Compound & System & Method & Remark & Result \\
\hline
α-cristobalite SiO2(101) with 4.9 single silanols per nm² & etch step (*O)2Si(OH)2 + HCOOH(g) → (*O)Si(OCHO)(OH)2 + *OH (HCOOH breaking the Si-O back bond; once the site has reacted with 1 H2O), 1.63 nm² cell & transition-state theory on r2SCAN+rVV10 & this method missed its lab check on barriers & log₁₀[r(1 Torr, 250 °C)/s⁻¹] for reaction from the gas phase (r per free site) -5.3; log₁₀[r(1 Torr, 600 °C)/s⁻¹] for reaction from the gas phase (r per free site) -3.0; log10 k (k in s⁻¹, reaction from the adsorbed state, 25 °C) -11.4; log10 k (k in s⁻¹, reaction from the adsorbed state, 250 °C) -1.3; log10 k (k in s⁻¹, reaction from the adsorbed state, 600 °C) 4.0 \\
2×1-reconstructed Si(001) with rebonded SB steps, otherwise H-terminated & reaction GeCl4(g) → GeCl3* + Cl* (dissociative adsorption) at two neighbouring rebonded atoms at a step's foot (bare Si and bare Si), 4.73 nm² surface cell & transition-state theory on r2SCAN+rVV10 & this method missed its lab check on barriers; a lower path may exist & log10 of the gas-surface reaction rate in s⁻¹ per free site at a reactant gas pressure of 1 Torr and 400 °C 3.3; log10 of the gas-surface reaction rate in s⁻¹ per free site at a reactant gas pressure of 1 Torr and 600 °C 3.0; log10 of the gas-surface reaction rate in s⁻¹ per free site at a reactant gas pressure of 1 Torr and 800 °C 2.9; log10 of the gas-surface reaction rate in s⁻¹ per free site at a reactant gas pressure of 1 Torr and 1000 °C 2.8; log10 of the surface reaction rate constant in s⁻¹, starting from the adsorbed state, at 400 °C 11.5; log10 of the surface reaction rate constant in s⁻¹, starting from the adsorbed state, at 600 °C 11.7 \\
H-terminated Si$_{0.5}$Ge$_{0.5}$(001)-(2×1) apart from the reaction site, pseudomorphically strained to Si (−2.0%) & reaction SiHCl3(g) → SiHCl2* + Cl* (dissociative adsorption) at the two atoms of one dimer (bare Ge and bare Ge), 2.36 nm² surface cell & transition-state theory on r2SCAN+rVV10 & this method missed its lab check on barriers; one random arrangement of the alloy & log10 of the gas-surface reaction rate in s⁻¹ per free site at a reactant gas pressure of 1 Torr and 400 °C 0.3; log10 of the gas-surface reaction rate in s⁻¹ per free site at a reactant gas pressure of 1 Torr and 600 °C 0.5; log10 of the gas-surface reaction rate in s⁻¹ per free site at a reactant gas pressure of 1 Torr and 800 °C 0.7; log10 of the gas-surface reaction rate in s⁻¹ per free site at a reactant gas pressure of 1 Torr and 1000 °C 0.8; log10 of the surface reaction rate constant in s⁻¹, starting from the adsorbed state, at 400 °C 8.3; log10 of the surface reaction rate constant in s⁻¹, starting from the adsorbed state, at 600 °C 9.1 \\
otherwise H-saturated Ge(110) & reaction SnH4(g) → SnH3* + H* (dissociative adsorption) at two bonded surface atoms (bare Ge and bare Ge), 1.36 nm² surface cell & transition-state theory on HSE06-D3(BJ)//r2SCAN+rVV10 with a ωB97M-V cluster correction & r2SCAN+rVV10 missed its lab check on barriers & log10 of the gas-surface reaction rate in s⁻¹ per free site at a reactant gas pressure of 1 Torr and 300 °C 2.5; log10 of the gas-surface reaction rate in s⁻¹ per free site at a reactant gas pressure of 1 Torr and 400 °C 2.5; log10 of the gas-surface reaction rate in s⁻¹ per free site at a reactant gas pressure of 1 Torr and 500 °C 2.5; log10 of the surface reaction rate constant in s⁻¹, starting from the adsorbed state, at 300 °C 8.2; log10 of the surface reaction rate constant in s⁻¹, starting from the adsorbed state, at 400 °C 8.8; log10 of the surface reaction rate constant in s⁻¹, starting from the adsorbed state, at 500 °C 9.2 \\